Calculations on AgSnSb in F-43m with LDA yield an elastic stiffness c11 of 101.4 GPa, an elastic stiffness c12 of 56.73 GPa and an elastic stiffness c44 of 0.17 GPa.
With SevenNet-l3i5 (machine-learned potential), we obtain for ScAgIn2 in Fm-3m an elastic stiffness c11 of 68.12 GPa, an elastic stiffness c12 of 74.49 GPa and an elastic stiffness c44 of 1.12 GPa.
Calculations on Ca3Al2Se6 in R3 with PET-OMat-S (machine-learned potential) yield an elastic stiffness c11 of 27.25 GPa, an elastic stiffness c12 of 18.13 GPa, an elastic stiffness c13 of 10.59 GPa, an elastic stiffness c33 of 44.36 GPa, an elastic stiffness c44 of 7.19 GPa and a highest phonon frequency at q = 0 for the cell used in the calculation of 389.7 cm⁻¹.
Calculations on RbCs2As in Fm-3m with PET-MAD-S 1.6 (machine-learned potential) yield an elastic stiffness c11 of 10.33 GPa, an elastic stiffness c12 of 14.86 GPa and an elastic stiffness c44 of 11.92 GPa.
Calculations on Re3Se4Te2 in P-3m1 with rVV10 (remark: doubtful: the cell is unstable against strain in DFT) yield an elastic stiffness c11 of 19.23 GPa, an elastic stiffness c12 of 50.97 GPa, an elastic stiffness c13 of 33.65 GPa, an elastic stiffness c33 of 47.14 GPa and an elastic stiffness c44 of 12.10 GPa.
Calculations on TiPdNi2Ge2 in P4mm with SevenNet-0 (machine-learned potential) yield an elastic stiffness c11 of 170.8 GPa, an elastic stiffness c12 of 131.3 GPa, an elastic stiffness c13 of 132.3 GPa, an elastic stiffness c33 of 201.0 GPa and an elastic stiffness c44 of -5.78 GPa.
Calculations on NaCaP in P4/nmm with PBEsol (remark: doubtful: the cell is unstable against strain in DFT) yield an elastic stiffness c11 of 50.91 GPa, an elastic stiffness c12 of -0.46 GPa, an elastic stiffness c13 of 23.70 GPa, an elastic stiffness c33 of 40.61 GPa and an elastic stiffness c44 of -9.57 GPa.
Calculations on Nb3Ni2 in I4/mmm with PET-OMat-S (machine-learned potential) yield an elastic stiffness c11 of 257.2 GPa, an elastic stiffness c12 of 119.8 GPa, an elastic stiffness c13 of 136.0 GPa, an elastic stiffness c33 of 250.3 GPa and an elastic stiffness c44 of 72.95 GPa.
Calculations on LiYS2 in R3m with PBEsol (remark: doubtful: the cell is unstable against strain in DFT) yield an elastic stiffness c11 of 111.0 GPa, an elastic stiffness c12 of 28.75 GPa, an elastic stiffness c13 of 13.96 GPa, an elastic stiffness c33 of 99.34 GPa and an elastic stiffness c44 of -21.53 GPa.
With PET-OMat-S+D3(BJ) (machine-learned potential), we obtain for NaLi2InP2 in P-3m1 (remark: doubtful: the cell is unstable against strain in DFT) an elastic stiffness c11 of 95.11 GPa, an elastic stiffness c12 of 58.20 GPa, an elastic stiffness c13 of 23.07 GPa, an elastic stiffness c33 of 66.57 GPa and an elastic stiffness c44 of 24.21 GPa.
With PBEsol, we obtain for Ni2AuGa in Fm-3m (remark: doubtful: the cell is unstable against strain in DFT) an elastic stiffness c11 of 174.2 GPa, an elastic stiffness c12 of 194.7 GPa and an elastic stiffness c44 of 42.01 GPa.
Calculations on Na2SrSiO4 in I-42m with MACE-MPA-0 (machine-learned potential) yield an elastic stiffness c11 of 156.7 GPa, an elastic stiffness c12 of 3.84 GPa, an elastic stiffness c13 of 61.27 GPa, an elastic stiffness c33 of 99.81 GPa, an elastic stiffness c44 of -39.99 GPa and a highest phonon frequency at q = 0 for the cell used in the calculation of 820.7 cm⁻¹.
With PET-OMAD-S (machine-learned potential), we obtain for MgHf2In in Fm-3m an elastic stiffness c11 of 87.76 GPa, an elastic stiffness c12 of 95.16 GPa and an elastic stiffness c44 of 79.29 GPa.
With PET-MAD-S 1.6 (machine-learned potential), we obtain for ZrW3Ge2 in I4mm (remark: doubtful: it relaxed to a cell whose proportions differ from the given one's by over 8%) an elastic stiffness c11 of 150.7 GPa, an elastic stiffness c12 of 225.0 GPa, an elastic stiffness c13 of 149.4 GPa, an elastic stiffness c33 of 350.2 GPa and an elastic stiffness c44 of 53.77 GPa.
With PBEsol, we obtain for MgSnHg2S4 in I-42m (remark: doubtful: the cell is unstable against strain in DFT) an elastic stiffness c11 of 63.37 GPa, an elastic stiffness c12 of 52.61 GPa, an elastic stiffness c13 of 46.88 GPa, an elastic stiffness c33 of 55.63 GPa and an elastic stiffness c44 of -13.01 GPa.
With SevenNet-l3i5 (machine-learned potential), we obtain for YPdGa6 in P4/mmm an elastic stiffness c11 of 89.09 GPa, an elastic stiffness c12 of 68.98 GPa, an elastic stiffness c13 of 77.05 GPa, an elastic stiffness c33 of 84.15 GPa and an elastic stiffness c44 of 0.16 GPa.
Calculations on YCuZn4 in R3m with SevenNet-l3i5 (machine-learned potential) (remark: doubtful: the cell is unstable against strain in DFT) yield an elastic stiffness c11 of 69.88 GPa, an elastic stiffness c12 of 80.58 GPa, an elastic stiffness c13 of 62.00 GPa, an elastic stiffness c33 of 110.3 GPa and an elastic stiffness c44 of 3.47 GPa.
With MACE-MPA-0 (machine-learned potential), we obtain for ZnCd3As8 in P-3m1 an elastic stiffness c11 of 68.05 GPa, an elastic stiffness c12 of 29.87 GPa, an elastic stiffness c13 of 34.60 GPa, an elastic stiffness c33 of 40.78 GPa, an elastic stiffness c44 of -0.42 GPa and a highest phonon frequency at q = 0 for the cell used in the calculation of 188.7 cm⁻¹.
With PBEsol, we obtain for Pt3Sn2S2 in R-3m (remark: doubtful: the cell is unstable against strain in DFT) an elastic stiffness c11 of 76.08 GPa, an elastic stiffness c12 of 84.10 GPa, an elastic stiffness c13 of 69.04 GPa, an elastic stiffness c33 of 179.8 GPa and an elastic stiffness c44 of 29.92 GPa.
With PBEsol, we obtain for Ge2N2S in I4/mmm (remark: doubtful: the cell is unstable against strain in DFT) an elastic stiffness c11 of 120.6 GPa, an elastic stiffness c12 of 217.5 GPa, an elastic stiffness c13 of 35.70 GPa, an elastic stiffness c33 of 310.8 GPa and an elastic stiffness c44 of 25.92 GPa.
With PBEsol, we obtain for V8N in Fm-3m (remark: doubtful: the cell is unstable against strain in DFT) an elastic stiffness c11 of 19.21 GPa, an elastic stiffness c12 of 308.2 GPa and an elastic stiffness c44 of -44.78 GPa.
With PBEsol, we obtain for MoRhPt2Al4 in P4mm (remark: doubtful: the cell is unstable against strain in DFT) an elastic stiffness c11 of 180.5 GPa, an elastic stiffness c12 of 248.1 GPa, an elastic stiffness c13 of 165.2 GPa, an elastic stiffness c33 of 269.1 GPa and an elastic stiffness c44 of 106.4 GPa.
Calculations on Y2Ag in I4/mcm with PET-OMat-S (machine-learned potential) yield an elastic stiffness c11 of 54.84 GPa, an elastic stiffness c12 of 61.72 GPa, an elastic stiffness c13 of 38.77 GPa, an elastic stiffness c33 of 74.15 GPa and an elastic stiffness c44 of 2.34 GPa.
With HSE06, we obtain for HfTiSi2C4 in P3m1 (remark: doubtful: the cell is unstable against strain in DFT) an elastic stiffness c11 of 326.3 GPa, an elastic stiffness c12 of 114.2 GPa, an elastic stiffness c13 of 99.38 GPa, an elastic stiffness c33 of 383.7 GPa and an elastic stiffness c44 of -35.43 GPa.